First-principles data

Crystal; Space group; Method; Remark; Energy of mixing from BaHSeI and BaHSeBr in the P63mc structure [meV/atom]
Ba4H4Se4I3Br; Cm; MS-PBEl; doubtful: it includes the strain energy of another functional's geometry; 1.914